Crystal; Case; Functional; Remark; Result
Ga-on-Hf substitutional defect near the amorphous HfO2/amorphous InGaZn4O7 heterointerface; 6.0 Å into the amorphous HfO2 from interface 2, at a site bonded to 6 O; HISS; "one site in one model; a metastable level in HSE06; involves a charge at which the stack's own anions bond to each other; a charge may be bound only by the small cell; the same calculation in HSE06 missed its lab check"; ε(+1/0) − E_VBM, a-InGaZn4O7 2.70 eV
V_O with added N near the a-Al2O3/a-InGaZn4O7 interface; 1.0 Å into the amorphous InGaZn4O7 from interface 1; r2SCAN; "one site in one model; a metastable level in HSE06; the glass itself may hold the carrier; includes a wider rearrangement of the stack; the same calculation in HSE06 missed its lab check"; ε(+3/+2) − E_VBM, a-InGaZn4O7 0.16 eV